Relaxed structures from a DFT study of the reaction N-GaEt2* + N2H4 → N-GaEt(NHNH2)* + C2H6 (co-reactant's ligand exchange; following N-H* + GaEt3 → N-GaEt2* + C2H6; the grafted Ga is bonded to one N and one NH2 of the surface) on β-Si3N4(0001) with 6.0 NH2 and 6.0 NH per nm²

They can include metastable forms, forms that only their symmetry keeps from distorting, and reference structures, such as a clean host or a free molecule. Many lattices were held, and may come from another functional. Learned potentials proposed many of the starting structures, and made any amorphous part.

A slab (4 C, 1 Ga, 58 H, 71 N and 45 Si atoms), relaxed in r2SCAN+rVV10 with the first 60 atoms held:
179
Lattice="13.1581 0 0 -6.5791 11.3953 0 0 0 25" pbc="T T F"
H 10.907 0.976 6
H 6.859 1.361 6
H 1.971 1.461 6
H 4.328 4.775 6
H 0.28 5.159 6
H 8.55 5.26 6
H -2.251 8.573 6
H 6.859 8.958 6
H 1.971 9.058 6
H 4.546 1.866 6.36
H -0.657 2.727 6.36
H 9.268 3.005 6.359
H -2.033 5.664 6.36
H 5.922 6.525 6.36
H 2.69 6.803 6.359
H 4.546 9.463 6.36
H -0.657 10.323 6.36
H -3.89 10.602 6.359
N 8.772 0 7.197
Si 10.487 0.212 7.197
Si 7.731 1.378 7.197
Si 1.52 2.207 7.197
N -0.203 2.392 7.197
N 4.609 2.426 7.197
N 8.752 2.779 7.197
N 2.193 3.798 7.197
Si 3.908 4.011 7.197
Si 1.152 5.177 7.197
Si 8.099 6.006 7.197
N -1.97 6.225 7.197
N 6.376 6.19 7.197
N 2.173 6.577 7.197
N -4.386 7.597 7.197
Si -2.672 7.809 7.197
Si 7.731 8.975 7.197
Si 1.52 9.804 7.197
N -0.203 9.989 7.197
N 4.609 10.023 7.197
N -4.406 10.375 7.197
N 4.386 0 8.649
N 10.985 1.02 8.649
N 1.97 1.372 8.649
N 6.782 1.406 8.649
Si 5.059 1.591 8.649
Si -1.152 2.42 8.649
Si 9.251 3.586 8.649
N -2.193 3.798 8.649
N 4.406 4.818 8.649
N 0.203 5.205 8.649
N 8.549 5.171 8.649
Si -1.52 5.39 8.649
Si 5.427 6.218 8.649
Si 2.672 7.384 8.649
N 4.386 7.597 8.649
N -2.173 8.617 8.649
N 1.97 8.969 8.649
N 6.782 9.003 8.649
Si 5.059 9.188 8.649
Si -1.152 10.017 8.649
Si -3.908 11.183 8.649
Si 10.49 0.191 10.096
Si 7.738 1.386 10.091
Si 1.505 2.205 10.099
N -0.219 2.392 10.087
N 4.615 2.409 10.095
N 8.751 2.792 10.093
N 2.196 3.794 10.129
Si 3.916 3.997 10.101
Si 1.165 5.185 10.095
Si 8.088 6.009 10.105
N -1.96 6.218 10.089
N 6.361 6.188 10.094
N 2.185 6.585 10.088
N -4.377 7.598 10.134
Si -2.655 7.811 10.116
Si 7.742 8.985 10.103
Si 1.491 9.8 10.101
N -0.231 9.996 10.123
N 4.621 10.007 10.094
N -4.396 10.387 10.094
N 2.189 11.392 10.127
N 10.985 0.999 11.545
N 6.79 1.422 11.549
Si -1.182 2.407 11.53
Si 9.234 3.607 11.55
N 0.216 5.203 11.543
Si -1.502 5.369 11.526
Si 2.671 7.402 11.545
N 1.942 8.967 11.544
N 1.939 1.371 11.555
Si 5.064 1.575 11.55
N 10.95 3.793 11.619
N 4.421 4.785 11.561
N 8.518 5.172 11.564
Si 5.418 6.202 11.557
N 4.389 7.593 11.641
N -2.148 8.593 11.588
N 6.805 9.012 11.557
Si 5.088 9.179 11.555
Si -1.135 10.009 11.644
Si -3.913 11.192 11.557
N -2.197 11.392 11.658
N -0.192 2.448 12.908
N 8.77 2.713 12.942
N -2.011 6.217 12.907
N 6.417 6.209 12.942
N 2.194 6.488 12.909
N 4.582 10.045 12.934
N -4.399 10.309 12.934
Si 10.495 0.211 13.006
Si 7.762 1.334 12.965
Si 1.49 2.212 13.002
N 4.543 2.423 12.953
Si 3.888 4.012 13.019
Si 1.144 5.149 13.001
Si 8.109 6.015 13.034
Si -2.671 7.787 13.031
Si 7.723 8.951 13.036
Si 1.518 9.787 13.018
N -0.166 10.064 13.059
N 2.185 3.782 13.178
N -4.376 7.592 13.173
N 2.21 11.378 13.168
H 4.039 1.784 13.572
H 9.566 2.603 13.576
H -0.541 3.102 13.606
H 2.966 6.416 13.575
H 6.083 6.899 13.62
H 4.106 9.412 13.586
H -2.227 5.572 13.656
H -3.678 10.331 13.651
H 5.994 2.066 14.29
N 2.233 8.899 14.315
N 10.912 1.133 14.415
N 1.936 1.37 14.417
N 6.737 1.369 14.41
N 4.335 4.914 14.421
N 0.153 5.112 14.427
H 1.974 7.924 14.371
N 6.733 8.879 14.425
H 1.567 0.438 14.55
H 8.424 4.195 14.482
H 5.313 5.148 14.539
N 8.491 5.206 14.52
N -2.145 8.505 14.509
H 11.897 1.327 14.551
H -0.417 5.93 14.602
H 6.011 9.569 14.562
H -1.162 8.35 14.704
Ga -0.657 10.851 14.806
H 9.352 5.477 14.98
H 7.288 1.608 15.231
H 2.165 9.343 15.217
H 10.5 0.763 15.264
H 1.973 1.893 15.279
H 3.919 4.598 15.287
H 0.676 4.867 15.259
H -2.708 8.207 15.308
H 7.107 8.492 15.289
H -3.254 11.188 15.267
H 4.281 2.08 15.816
C -2.323 11.287 15.811
H 7.86 6.478 16.166
H 0.613 8.196 16.342
H 1.575 10.603 16.282
C 0.505 10.386 16.402
C 4.311 1.242 16.522
H -2.317 10.484 16.561
N 7.867 7.275 16.806
N -3.921 7.643 17.025
C 0.284 9 17.01
H 5.228 1.358 17.112
H 0.161 11.131 17.135
H 3.474 1.383 17.219
H -0.781 8.827 17.207
H -3.909 8.619 17.306
H 7.408 7.001 17.671
H -3.498 7.106 17.78
H 0.809 8.858 17.963

A slab (4 C, 1 Ga, 58 H, 71 N and 45 Si atoms), relaxed in r2SCAN+rVV10 with the first 60 atoms held:
179
Lattice="13.1581 0 0 -6.5791 11.3953 0 0 0 25" pbc="T T F"
H 10.907 0.976 6
H 6.859 1.361 6
H 1.971 1.461 6
H 4.328 4.775 6
H 0.28 5.159 6
H 8.55 5.26 6
H -2.251 8.573 6
H 6.859 8.958 6
H 1.971 9.058 6
H 4.546 1.866 6.36
H -0.657 2.727 6.36
H 9.268 3.005 6.359
H -2.033 5.664 6.36
H 5.922 6.525 6.36
H 2.69 6.803 6.359
H 4.546 9.463 6.36
H -0.657 10.323 6.36
H -3.89 10.602 6.359
N 8.772 0 7.197
Si 10.487 0.212 7.197
Si 7.731 1.378 7.197
Si 1.52 2.207 7.197
N -0.203 2.392 7.197
N 4.609 2.426 7.197
N 8.752 2.779 7.197
N 2.193 3.798 7.197
Si 3.908 4.011 7.197
Si 1.152 5.177 7.197
Si 8.099 6.006 7.197
N -1.97 6.225 7.197
N 6.376 6.19 7.197
N 2.173 6.577 7.197
N -4.386 7.597 7.197
Si -2.672 7.809 7.197
Si 7.731 8.975 7.197
Si 1.52 9.804 7.197
N -0.203 9.989 7.197
N 4.609 10.023 7.197
N -4.406 10.375 7.197
N 4.386 0 8.649
N 10.985 1.02 8.649
N 1.97 1.372 8.649
N 6.782 1.406 8.649
Si 5.059 1.591 8.649
Si -1.152 2.42 8.649
Si 9.251 3.586 8.649
N -2.193 3.798 8.649
N 4.406 4.818 8.649
N 0.203 5.205 8.649
N 8.549 5.171 8.649
Si -1.52 5.39 8.649
Si 5.427 6.218 8.649
Si 2.672 7.384 8.649
N 4.386 7.597 8.649
N -2.173 8.617 8.649
N 1.97 8.969 8.649
N 6.782 9.003 8.649
Si 5.059 9.188 8.649
Si -1.152 10.017 8.649
Si -3.908 11.183 8.649
Si 10.491 0.193 10.097
Si 7.738 1.383 10.09
Si 1.505 2.206 10.099
N -0.218 2.392 10.085
N 4.615 2.409 10.096
N 8.751 2.789 10.087
N 2.195 3.795 10.131
Si 3.915 3.996 10.101
Si 1.162 5.187 10.098
Si 8.088 6.01 10.101
N -1.959 6.217 10.091
N 6.362 6.191 10.094
N 2.185 6.585 10.088
N -4.375 7.599 10.139
Si -2.65 7.809 10.117
Si 7.742 8.985 10.101
Si 1.491 9.8 10.101
N -0.231 9.994 10.125
N 4.621 10.007 10.094
N -4.396 10.387 10.095
N 2.19 11.391 10.125
N 10.991 0.996 11.546
N 6.791 1.418 11.547
Si -1.181 2.408 11.529
Si 9.238 3.601 11.541
N 0.213 5.212 11.547
Si -1.505 5.37 11.536
Si 2.667 7.401 11.546
N 1.942 8.967 11.544
N 1.94 1.37 11.555
Si 5.068 1.575 11.551
N 10.951 3.793 11.612
N 4.424 4.786 11.56
N 8.519 5.169 11.557
Si 5.416 6.204 11.555
N 4.387 7.594 11.641
N -2.145 8.591 11.593
N 6.802 9.009 11.556
Si 5.082 9.18 11.555
Si -3.911 11.195 11.557
Si -1.131 10.01 11.65
N -2.196 11.391 11.661
N -0.188 2.456 12.902
N 8.77 2.712 12.926
N -2.03 6.202 12.923
N 6.418 6.223 12.941
N 2.195 6.488 12.911
N 4.589 10.041 12.941
N -4.395 10.307 12.935
Si 10.502 0.214 13.015
Si 7.766 1.333 12.965
Si 1.491 2.217 13.001
N 4.545 2.425 12.95
Si 3.89 4.012 13.017
Si 1.142 5.15 13.006
Si 8.111 6.003 13.019
Si -2.673 7.776 13.028
Si 7.729 8.949 13.021
Si 1.523 9.79 13.019
N -0.161 10.068 13.065
N 2.188 3.785 13.177
N 8.777 7.586 13.19
N 2.217 11.377 13.164
H 4.05 1.786 13.577
H 9.561 2.625 13.567
H -0.531 3.118 13.598
H -2.434 5.566 13.61
H 2.967 6.417 13.576
H 6.089 6.919 13.612
H 4.092 9.41 13.581
H -3.661 10.317 13.64
H 6.02 2.071 14.296
N 2.242 8.898 14.312
N 10.939 1.127 14.419
N 1.929 1.373 14.418
N 6.765 1.381 14.417
N 4.337 4.916 14.419
N 0.146 5.094 14.42
N 8.65 5.144 14.429
H 1.97 7.927 14.379
N 6.73 8.88 14.427
H 1.56 0.442 14.548
H 11.927 1.328 14.518
H 8.303 4.196 14.511
H 5.314 5.155 14.529
H -0.529 5.836 14.544
N -2.158 8.532 14.496
H 6.018 9.592 14.53
H -1.176 8.402 14.714
Ga -0.623 10.897 14.811
H 7.36 1.663 15.208
H 2.203 9.35 15.211
H -3.221 11.249 15.23
H 10.555 0.767 15.292
H 1.965 1.896 15.28
H 3.928 4.593 15.286
H 0.653 4.906 15.276
H 8.497 5.665 15.285
H -2.721 8.287 15.301
H 7.22 8.705 15.294
H 4.306 2.115 15.801
H 9.626 2.695 15.767
C -2.3 11.324 15.796
H 0.584 8.197 16.32
H 1.587 10.582 16.269
C 0.518 10.384 16.404
C 4.341 1.279 16.508
N 8.928 2.408 16.451
H -2.327 10.522 16.545
H 8.712 3.213 17.035
C 0.278 8.998 17.003
H 5.265 1.397 17.086
H 0.183 11.135 17.138
N 9.513 1.34 17.211
H 3.51 1.422 17.213
H -0.786 8.844 17.217
H 8.758 0.762 17.564
H 0.816 8.835 17.946
H 10.047 1.691 18.001

A slab (2 C, 1 Ga, 52 H, 71 N and 45 Si atoms), relaxed in r2SCAN+rVV10 with the first 60 atoms held:
171
Lattice="13.1581 0 0 -6.5791 11.3953 0 0 0 25" pbc="T T F"
H 10.907 0.976 6
H 6.859 1.361 6
H 1.971 1.461 6
H 4.328 4.775 6
H 0.28 5.159 6
H 8.55 5.26 6
H -2.251 8.573 6
H 6.859 8.958 6
H 1.971 9.058 6
H 4.546 1.866 6.36
H -0.657 2.727 6.36
H 9.268 3.005 6.359
H -2.033 5.664 6.36
H 5.922 6.525 6.36
H 2.69 6.803 6.359
H 4.546 9.463 6.36
H -0.657 10.323 6.36
H -3.89 10.602 6.359
N 8.772 0 7.197
Si 10.487 0.212 7.197
Si 7.731 1.378 7.197
Si 1.52 2.207 7.197
N -0.203 2.392 7.197
N 4.609 2.426 7.197
N 8.752 2.779 7.197
N 2.193 3.798 7.197
Si 3.908 4.011 7.197
Si 1.152 5.177 7.197
Si 8.099 6.006 7.197
N -1.97 6.225 7.197
N 6.376 6.19 7.197
N 2.173 6.577 7.197
N -4.386 7.597 7.197
Si -2.672 7.809 7.197
Si 7.731 8.975 7.197
Si 1.52 9.804 7.197
N -0.203 9.989 7.197
N 4.609 10.023 7.197
N -4.406 10.375 7.197
N 4.386 0 8.649
N 10.985 1.02 8.649
N 1.97 1.372 8.649
N 6.782 1.406 8.649
Si 5.059 1.591 8.649
Si -1.152 2.42 8.649
Si 9.251 3.586 8.649
N -2.193 3.798 8.649
N 4.406 4.818 8.649
N 0.203 5.205 8.649
N 8.549 5.171 8.649
Si -1.52 5.39 8.649
Si 5.427 6.218 8.649
Si 2.672 7.384 8.649
N 4.386 7.597 8.649
N -2.173 8.617 8.649
N 1.97 8.969 8.649
N 6.782 9.003 8.649
Si 5.059 9.188 8.649
Si -1.152 10.017 8.649
Si -3.908 11.183 8.649
Si 10.493 0.196 10.098
Si 7.739 1.384 10.097
Si 1.505 2.207 10.105
N -0.221 2.397 10.091
N 4.618 2.412 10.096
N 8.752 2.792 10.094
N 2.193 3.798 10.125
Si 3.913 3.997 10.102
Si 1.159 5.187 10.1
Si 8.084 6.006 10.102
N -1.96 6.218 10.097
N 6.359 6.187 10.097
N 2.185 6.584 10.089
N -4.383 7.596 10.131
Si -2.663 7.805 10.103
Si 7.739 8.985 10.1
Si 1.506 9.801 10.097
N -0.218 9.988 10.104
N 4.624 10.01 10.095
N -4.398 10.386 10.096
N 2.194 11.393 10.123
N 10.983 1.007 11.547
Si 5.074 1.575 11.549
Si -1.182 2.419 11.539
Si 2.672 7.395 11.548
N 1.973 8.971 11.534
N 1.945 1.377 11.562
N 6.794 1.402 11.552
Si 9.232 3.599 11.557
N 10.947 3.81 11.641
N 4.42 4.783 11.563
N 0.213 5.217 11.553
N 8.521 5.174 11.56
Si -1.504 5.389 11.556
Si 5.415 6.197 11.561
N 4.391 7.59 11.648
N -2.168 8.609 11.563
N 6.8 9.007 11.556
Si 5.08 9.18 11.555
Si -1.135 10.01 11.593
Si -3.909 11.202 11.553
N -2.19 11.391 11.637
N -0.199 2.443 12.919
N 4.57 2.429 12.946
N 8.741 2.712 12.939
N 2.184 6.499 12.921
N 4.587 10.05 12.938
N -4.383 10.303 12.925
Si 10.489 0.223 13.01
Si 7.732 1.327 13
Si 1.481 2.208 13.03
Si 3.891 4.001 13.02
Si 1.15 5.141 13.01
Si 8.106 6.003 13.021
N 6.414 6.211 12.951
N -2.004 6.257 12.954
Si -2.7 7.814 12.991
Si 7.724 8.965 13.021
Si 1.533 9.788 13
N -0.152 10.003 12.982
N 2.194 3.775 13.152
N 8.764 7.594 13.171
N 2.207 11.376 13.166
H 9.512 2.647 13.607
H -0.532 3.12 13.605
H -2.457 5.619 13.613
H 2.951 6.436 13.592
H 6.077 6.896 13.629
H 4.111 9.42 13.591
H 4.267 1.767 13.658
H -3.847 10.569 13.747
N 2.202 8.928 14.342
N 10.903 1.134 14.422
N 4.32 4.898 14.431
N 0.164 5.051 14.421
N 8.694 5.179 14.423
H 1.928 7.961 14.442
N 6.739 8.906 14.436
H 1.131 0.542 14.515
N 6.755 1.284 14.457
N 1.706 1.383 14.519
H 6.134 2.086 14.529
H 8.409 4.216 14.544
N -2.152 8.587 14.51
H 6.025 9.617 14.532
H 11.872 1.387 14.56
H 5.293 5.125 14.58
H -0.526 5.761 14.603
H 2.664 1.06 14.701
Ga -0.912 10.308 14.7
H -1.631 7.888 15.034
H -2.935 8.884 15.105
N 4.153 0.03 15.215
H 2.162 9.414 15.226
H 10.489 0.783 15.276
H 7.358 1.259 15.275
H 3.86 4.603 15.283
H 0.608 4.702 15.258
H 8.609 5.704 15.284
H 7.248 8.762 15.299
H 4.568 0.812 15.725
N -3.276 10.682 16.134
H 0.496 7.858 16.234
H -4.11 11.239 16.317
C 0.028 9.986 16.443
H 1.044 10.397 16.41
C 0.049 8.547 16.96
H -2.808 10.554 17.032
H -0.965 8.184 17.165
H -0.496 10.622 17.173
H 0.613 8.436 17.894

A slab (2 C, 1 Ga, 52 H, 71 N and 45 Si atoms), relaxed in r2SCAN+rVV10 with the first 60 atoms held:
171
Lattice="13.1581 0 0 -6.5791 11.3953 0 0 0 25" pbc="T T F"
H 10.907 0.976 6
H 6.859 1.361 6
H 1.971 1.461 6
H 4.328 4.775 6
H 0.28 5.159 6
H 8.55 5.26 6
H -2.251 8.573 6
H 6.859 8.958 6
H 1.971 9.058 6
H 4.546 1.866 6.36
H -0.657 2.727 6.36
H 9.268 3.005 6.359
H -2.033 5.664 6.36
H 5.922 6.525 6.36
H 2.69 6.803 6.359
H 4.546 9.463 6.36
H -0.657 10.323 6.36
H -3.89 10.602 6.359
N 8.772 0 7.197
Si 10.487 0.212 7.197
Si 7.731 1.378 7.197
Si 1.52 2.207 7.197
N -0.203 2.392 7.197
N 4.609 2.426 7.197
N 8.752 2.779 7.197
N 2.193 3.798 7.197
Si 3.908 4.011 7.197
Si 1.152 5.177 7.197
Si 8.099 6.006 7.197
N -1.97 6.225 7.197
N 6.376 6.19 7.197
N 2.173 6.577 7.197
N -4.386 7.597 7.197
Si -2.672 7.809 7.197
Si 7.731 8.975 7.197
Si 1.52 9.804 7.197
N -0.203 9.989 7.197
N 4.609 10.023 7.197
N -4.406 10.375 7.197
N 4.386 0 8.649
N 10.985 1.02 8.649
N 1.97 1.372 8.649
N 6.782 1.406 8.649
Si 5.059 1.591 8.649
Si -1.152 2.42 8.649
Si 9.251 3.586 8.649
N -2.193 3.798 8.649
N 4.406 4.818 8.649
N 0.203 5.205 8.649
N 8.549 5.171 8.649
Si -1.52 5.39 8.649
Si 5.427 6.218 8.649
Si 2.672 7.384 8.649
N 4.386 7.597 8.649
N -2.173 8.617 8.649
N 1.97 8.969 8.649
N 6.782 9.003 8.649
Si 5.059 9.188 8.649
Si -1.152 10.017 8.649
Si -3.908 11.183 8.649
Si 10.492 0.197 10.098
Si 7.739 1.384 10.097
Si 1.506 2.208 10.103
N -0.221 2.397 10.09
N 4.618 2.412 10.096
N 8.752 2.793 10.094
N 2.193 3.798 10.125
Si 3.913 3.997 10.102
Si 1.159 5.187 10.099
Si 8.084 6.006 10.102
N -1.96 6.217 10.098
N 6.359 6.187 10.097
N 2.185 6.585 10.09
N -4.383 7.596 10.132
Si -2.662 7.805 10.104
Si 7.739 8.985 10.1
Si 1.504 9.802 10.096
N -0.22 9.988 10.106
N 4.624 10.01 10.094
N -4.397 10.385 10.095
N 2.194 11.393 10.122
N 10.983 1.009 11.546
Si 5.075 1.574 11.549
Si -1.181 2.419 11.539
Si 2.671 7.397 11.548
N 1.972 8.973 11.532
N 1.947 1.377 11.558
N 6.793 1.401 11.552
Si 9.232 3.598 11.558
N 10.948 3.809 11.642
N 4.42 4.784 11.562
N 0.213 5.217 11.552
N 8.522 5.173 11.56
Si -1.503 5.388 11.557
Si 5.415 6.198 11.561
N 4.39 7.592 11.647
N -2.167 8.607 11.567
N 6.8 9.007 11.555
Si 5.08 9.181 11.554
Si -1.133 10.008 11.599
Si -3.907 11.201 11.551
N -2.189 11.39 11.639
N -0.195 2.44 12.918
N 4.571 2.431 12.945
N 8.739 2.712 12.94
N 2.18 6.502 12.92
N 4.588 10.052 12.937
N -4.384 10.301 12.923
Si 10.489 0.223 13.009
Si 7.73 1.327 13.001
Si 1.486 2.211 13.023
Si 3.893 4.002 13.02
Si 1.151 5.143 13.01
Si 8.105 6.002 13.021
N 6.413 6.211 12.951
N -2.003 6.254 12.957
Si -2.699 7.811 12.995
Si 7.723 8.963 13.019
Si 1.534 9.788 13
N -0.153 9.998 12.992
N 2.196 3.778 13.15
N 8.764 7.593 13.17
N 2.207 11.377 13.166
H 9.511 2.647 13.607
H -0.528 3.117 13.604
H -2.458 5.615 13.613
H 2.941 6.451 13.598
H 6.076 6.896 13.629
H 4.106 9.419 13.585
H 4.285 1.769 13.665
H -3.838 10.551 13.743
N 2.225 8.933 14.334
N 10.904 1.134 14.42
N 4.323 4.895 14.434
N 0.166 5.048 14.42
N 8.693 5.177 14.423
N 6.738 8.907 14.434
H 1.168 0.528 14.484
N 6.75 1.288 14.458
N 1.721 1.382 14.507
H 6.13 2.09 14.528
H 8.406 4.214 14.542
H 1.919 7.98 14.474
N -2.157 8.582 14.521
H 6.022 9.615 14.525
H 11.875 1.384 14.556
H 5.296 5.122 14.582
H -0.527 5.755 14.604
H 2.687 1.084 14.689
Ga -0.903 10.292 14.723
H -1.649 7.878 15.053
H -2.946 8.891 15.103
H 2.225 9.442 15.206
N 4.164 0.01 15.253
H 10.492 0.782 15.275
H 7.355 1.267 15.275
H 3.863 4.598 15.284
H 0.607 4.69 15.255
H 8.602 5.702 15.284
H 7.249 8.772 15.298
H 4.549 0.778 15.805
N -3.364 10.669 16.077
H -4.212 11.227 16.159
H 0.491 8.854 16.368
C 0.141 9.892 16.393
H 1.047 10.512 16.387
H -3.001 10.552 17.021
C -0.61 10.14 17.702
H -1.444 9.44 17.826
H -1.019 11.156 17.754
H 0.032 10.015 18.581

A slab (2 C, 1 Ga, 52 H, 71 N and 45 Si atoms), relaxed in r2SCAN+rVV10 with the first 60 atoms held:
171
Lattice="13.1581 0 0 -6.5791 11.3953 0 0 0 25" pbc="T T F"
H 10.907 0.976 6
H 6.859 1.361 6
H 1.971 1.461 6
H 4.328 4.775 6
H 0.28 5.159 6
H 8.55 5.26 6
H -2.251 8.573 6
H 6.859 8.958 6
H 1.971 9.058 6
H 4.546 1.866 6.36
H -0.657 2.727 6.36
H 9.268 3.005 6.359
H -2.033 5.664 6.36
H 5.922 6.525 6.36
H 2.69 6.803 6.359
H 4.546 9.463 6.36
H -0.657 10.323 6.36
H -3.89 10.602 6.359
N 8.772 0 7.197
Si 10.487 0.212 7.197
Si 7.731 1.378 7.197
Si 1.52 2.207 7.197
N -0.203 2.392 7.197
N 4.609 2.426 7.197
N 8.752 2.779 7.197
N 2.193 3.798 7.197
Si 3.908 4.011 7.197
Si 1.152 5.177 7.197
Si 8.099 6.006 7.197
N -1.97 6.225 7.197
N 6.376 6.19 7.197
N 2.173 6.577 7.197
N -4.386 7.597 7.197
Si -2.672 7.809 7.197
Si 7.731 8.975 7.197
Si 1.52 9.804 7.197
N -0.203 9.989 7.197
N 4.609 10.023 7.197
N -4.406 10.375 7.197
N 4.386 0 8.649
N 10.985 1.02 8.649
N 1.97 1.372 8.649
N 6.782 1.406 8.649
Si 5.059 1.591 8.649
Si -1.152 2.42 8.649
Si 9.251 3.586 8.649
N -2.193 3.798 8.649
N 4.406 4.818 8.649
N 0.203 5.205 8.649
N 8.549 5.171 8.649
Si -1.52 5.39 8.649
Si 5.427 6.218 8.649
Si 2.672 7.384 8.649
N 4.386 7.597 8.649
N -2.173 8.617 8.649
N 1.97 8.969 8.649
N 6.782 9.003 8.649
Si 5.059 9.188 8.649
Si -1.152 10.017 8.649
Si -3.908 11.183 8.649
N 8.771 0 10.124
Si 10.491 0.194 10.097
Si 7.734 1.385 10.1
Si 1.507 2.208 10.102
N -0.219 2.393 10.089
N 4.616 2.411 10.095
N 8.746 2.794 10.093
N 2.194 3.799 10.131
Si 3.916 3.998 10.101
Si 1.16 5.189 10.098
Si 8.086 6.008 10.102
N -1.965 6.216 10.091
N 6.362 6.191 10.094
N 2.186 6.586 10.09
N -4.383 7.598 10.135
Si -2.663 7.806 10.108
Si 7.739 8.988 10.104
Si 1.504 9.803 10.096
N -0.221 9.986 10.106
N 4.626 10.01 10.095
N -4.399 10.39 10.097
N 10.985 1.001 11.547
Si -1.185 2.411 11.534
N 0.206 5.221 11.547
Si -1.513 5.369 11.537
Si 2.678 7.404 11.544
N 1.981 8.978 11.532
N 1.949 1.38 11.564
N 6.787 1.406 11.554
Si 5.068 1.573 11.55
Si 9.221 3.596 11.559
N 10.94 3.793 11.626
N 4.424 4.796 11.557
N 8.521 5.177 11.562
Si 5.422 6.208 11.557
N 4.396 7.597 11.646
N -2.162 8.596 11.58
N 6.807 9.014 11.564
Si 5.088 9.186 11.559
Si -1.135 10.005 11.6
Si -3.913 11.194 11.563
N -2.193 11.387 11.641
N 4.544 2.438 12.937
N -0.19 2.458 12.908
N 8.73 2.71 12.942
N -2.029 6.206 12.933
N 6.423 6.23 12.945
N 2.184 6.515 12.919
N 4.586 10.053 12.943
Si 10.482 0.222 13.01
Si 7.716 1.325 13.011
Si 1.495 2.237 12.999
Si 3.892 4.021 13.012
Si 1.143 5.167 13.002
Si 8.114 6.019 13.022
Si -2.672 7.781 13.011
Si 7.743 8.986 13.03
Si 1.535 9.788 13
N -0.148 9.99 12.981
N -4.398 10.342 12.954
N 2.189 3.807 13.16
N -4.375 7.609 13.187
N 2.202 11.379 13.171
H 4.087 1.805 13.59
H 9.501 2.649 13.61
H -0.527 3.133 13.594
H -2.503 5.571 13.579
H 2.952 6.447 13.59
H 6.09 6.928 13.613
H 4.115 9.419 13.596
H -3.721 10.537 13.736
N 2.2 8.933 14.349
N 10.908 1.144 14.412
N 6.709 1.263 14.44
N 4.334 4.922 14.418
N 0.15 5.082 14.416
N 8.69 5.181 14.421
N 6.745 8.893 14.439
H 11.885 1.375 14.529
N 1.907 1.462 14.487
H 6.029 2.017 14.487
H 8.386 4.224 14.543
H 5.313 5.151 14.533
H -0.607 5.745 14.497
H 1.917 7.968 14.454
N -2.016 8.418 14.539
H 1.555 0.516 14.577
H 6.036 9.602 14.566
Ga -0.893 10.236 14.714
H -1.426 7.697 14.943
H 3.901 0.637 15.144
N -2.598 11.026 15.052
H -2.731 8.664 15.235
H 2.145 9.426 15.228
H 10.503 0.797 15.273
H 7.266 1.25 15.289
H 1.617 2.025 15.28
H 3.924 4.587 15.28
H 0.647 4.963 15.289
H 8.628 5.707 15.283
H 7.229 8.669 15.298
N -3.237 10.389 16.177
H -4.224 10.644 16.18
H 0.58 7.926 16.408
H 1.071 10.465 16.411
C 0.058 10.049 16.462
C 0.082 8.646 17.069
H -2.851 10.715 17.063
H -0.482 10.725 17.142
H -0.934 8.275 17.24
H 0.602 8.607 18.034
